1. InGaAs2 in P3m1, (11-20) surface, 8.4 Å film: DFT-PBE ionization energy 5.11 eV